{"compound": "the aqueous cleavage of the Si-N bond of SiF3-NHSiH3 (a cluster model of silicon nitride) by F⁻", "system": "3 further explicit waters, etchant at 1 mol/L, associative path", "method": "LC-ωPBE-D3(BJ)/SMD//B3LYP-D4", "remark": "this method missed its lab check", "relative Gibbs energy of TS4 (Si-N bond breaking, 25 °C, separated reactants set to zero) [kJ mol⁻¹]": -26.1, "Gibbs energy ΔG of the post-reactive complex relative to the reactants at infinite separation (25 °C) [kJ mol⁻¹]": -44.1}
{"compound": "anatase TiO2 with 2 In for Ti and 1 W for Ti in 8 formula units", "system": "lowest arrangement found, stress-free, space group P1, the ideal anatase cell's axes a ≤ b", "method": "PBEsol on r2SCAN+rVV10 geometries", "remark": "not checked against measurements", "a-axis Born effective charge averaged over the Ti atoms [e]": 6.18, "mean Born charge of titanium in the b direction [e]": 5.94, "average c-axis Born charge of titanium [e]": 5.09, "a-axis Born effective charge averaged over the In atoms [e]": 3.91, "mean Born charge of indium in the b direction [e]": 4.07, "average c-axis Born charge of indium [e]": 3.83}
{"compound": "H₂O₂-induced oxidation in water of the In–P linkage in an InCl₂(H₂O)–PH₂ cluster representing InP", "system": "multistep oxidation in 1 M etchant with 3 extra explicit solvent waters", "method": "ωB97M-V/SMD//B3LYP-D4", "remark": "this method missed its lab check; includes the metal's uptake of water; the metal may hold too few waters", "ΔE_el(separated reactants → reactant complex) [kJ mol⁻¹]": -48.9, "electronic energy of the first transition state relative to the separated reactants (H transfer) [kJ/mol]": 38.1, "electronic energy of the first intermediate relative to the separated reactants (with the bond whole and no new group other than water on the metal) [kJ/mol]": -27.2, "electronic energy of the second transition state relative to the separated reactants (In-O forms and H transfer) [kJ/mol]": 29.0, "electronic energy of the second intermediate (bond intact, new non-water ligand on the metal) relative to separated reactants [kJ mol⁻¹]": -33.5, "E_elec(PC) rel. to isolated reactants [kJ mol⁻¹]": -395.6}
{"compound": "single F-for-O substitution in amorphous-phase In₂O₃", "system": "in place of an O atom that was bonded to four In atoms at 2.09, 2.14, 2.21 and 2.27 Å", "method": "HISS", "remark": "a learned potential made the glass; not checked against measurements; one site in one model", "O-vacancy filling reaction energy vs. ½F₂ (q_empty = 0, q_filled = +1, E_F at CBM, favorable below zero) [eV]": -4.90, "O-vacancy filling reaction energy vs. ½F₂ (q_empty = +2, q_filled = +1, E_F at CBM, favorable below zero) [eV]": -4.93}
{"compound": "Au", "space_group": "Fm3̄m", "system": "unsupported (110) film with a thickness of 1.75 nm, made, thickness of 12 atomic planes", "method": "RPBE on rescaled r2SCAN geometries", "remark": "not checked against measurements", "energy ΔE above the bulk crystalline phase (T = 0 K) [eV per atom]": 0.087, "excess energy normalized by the nominal surface area at 0 K [J/m^2]": 0.67}
{"compound": "cleavage of cyclo[C(CH₂CH₃)(SiI₃)CHCHCHCH]* into (EtCp)* and SiI₃* on the Si-terminated (011) facet of IrSi (cell edges b < a < c)", "method": "optB88-vdW//rev-vdW-DF2", "remark": "the same calculation in rev-vdW-DF2 missed its lab check", "activation energy from the adsorbed reactant [eV]": 0.98, "transition-state energy referenced to the vapour-phase reactant [eV]": -0.89}
{"compound": "interstitial H near the interface of SiO2 on Si(001) under 1.5% biaxial compression", "system": "8.3 Å into the Si from interface 1, bonded to 2 Si at charge +1, bonded to 1 Si at charge -1", "method": "HSE06", "remark": "one site in one model; this method missed its lab check", "effective Hubbard correlation energy U of the defect at charge 0 [eV]": -0.25}
{"compound": "am-Ga₂O₃", "system": "Ga atom (bonded to 4 O; 3.28 Å from the defect) at interstitial H (charge +1; as a hydroxyl; nearest metals Ga at 2.4 Å, Ga at 2.5 Å, Ga at 2.7 Å, Ga at 3.1 Å and Ga at 3.3 Å)", "method": "r2SCAN", "remark": "such values missed their lab check; a learned potential made the glass; includes a lasting rearrangement of the glass", "NQCC C_Q for Ga-71 [MHz]": -16.1, "asymmetry parameter of the nuclear quadrupole interaction": 0.89}
{"compound": "Xe + Pt system (two neutral atoms in free space)", "system": "for the lowest-energy unrestricted determinant found", "method": "scalar-relativistic r2SCAN", "⟨S**2⟩ at r = 0.9 Å": 2.00, "⟨S**2⟩ at r = 1 Å": 0.00, "⟨S**2⟩ at r = 1.1 Å": 0.00, "⟨S**2⟩ at r = 1.2 Å": 0.00, "⟨S**2⟩ at r = 1.3 Å": 0.00, "⟨S**2⟩ at r = 1.4 Å": 0.00}
{"compound": "Si–O bond rupture in Si(OH)₃-OH on reaction with HF in aqueous medium", "system": "3 additional explicit water molecules, 1 M etchant, associative mechanism", "method": "PBE0-D3(BJ)/SMD//B3LYP-D4", "remark": "this method missed its lab check; the change with temperature is unreliable", "log10 of the pseudo-first-order Eyring rate constant per bond in s⁻¹ at 80 °C and 1 mol/L etchant": 1.5}
{"compound": "Cu₂O(100) with 5.6 bridging OH per 100 Å² (model for the native oxide on copper)", "system": "H2O adsorbed on a full inhibitor layer of aniline (bound by aniline + OH* → C6H6N* + H2O; 4.2 per nm²), 1.43 nm² surface unit cell, gas-phase pressure of 10 Pa", "method": "transition-state theory on optB88-vdW//r2SCAN+rVV10", "remark": "r2SCAN+rVV10 missed its lab check on layers' densities and losses", "log10 of the equilibrium fractional coverage of the molecular (non-dissociated) precursor state at 250 °C, ignoring its reactions": -8.0}
{"compound": "gas-phase dissociative ionization e⁻ + Zn(OH)(dmap) → Zn(dmap) + OH⁺ + 2 e⁻", "system": "dmap: 1-dimethylamino-2-propoxo", "method": "ωB97M-V//ωB97X-D3(BJ)", "remark": "not checked against measurements", "0 K thermochemical limit for the reaction [eV]": 17.31}
{"compound": "GaN(0001) (initially 0.75 ML NH₂ + 0.25 ML NH₃ filling the Ga top sites) with 2.9 F atoms per nm² in place of NH₂", "system": "reaction NH2(surface) + HF(g) → F(surface) + NH3(g), surface unit cell of 1.05 nm²", "method": "RPBE//r2SCAN+rVV10", "remark": "not checked against measurements; the polar slab has an unscreened field", "ΔE_r averaged over coverage from 0 to this value [eV]": -1.38, "ΔE_r averaged over the coverage interval starting at 1.0 nm⁻² and ending at this coverage [eV]": -1.30}
{"compound": "O vacancy in the near-interface region of amorphous Al₂O₃ on (001)-oriented bixbyite In₂O₃", "system": "1.9 Å into the amorphous Al2O3 from interface 2, total charge 0, reaction: the O vacancy + H2 → 2 H on its cations", "method": "r2SCAN", "remark": "one path at one site in one model; may include a change elsewhere in the stack; not checked against measurements", "energy change from the isolated neutral site and gaseous H₂ to the final state [eV]": -0.70}
{"compound": "rutile SnO₂", "system": "silicon replacing tin, lowest-energy configuration for each charge state", "method": "HSE06", "remark": "the supercell may bias an open shell's anisotropy; not checked against measurements", "P_min (q = +1, E_F at VBM), lowest principal value of the elastic dipole tensor P_ij (P > 0 for expansion) [eV]": -21.6, "elastic dipole tensor, middle principal component, q = +1, E_F at VBM, positive if the defect expands the lattice [eV]": -18.4, "highest principal component of the elastic dipole tensor, P_max (charge state +1, Fermi level at the valence band maximum, positive for expansion of the host) [eV]": -8.8}
{"compound": "the reaction HCOOH* → CHOH* + O* on Mo(110)", "method": "harmonic transition-state theory on r2SCAN+rVV10//rev-vdW-DF2", "remark": "the same calculation in rev-vdW-DF2 missed its lab check on barriers", "log10 k_f(200 °C) in s⁻¹": 9.1, "log10 k_f(300 °C) in s⁻¹": 9.8, "log10 k_f(400 °C) in s⁻¹": 10.3, "log10(k_rev/s⁻¹) at 300 °C, per site at unit coverages": -1.7, "log10 of the reaction probability per gas-surface collision at 300 °C": 0.0}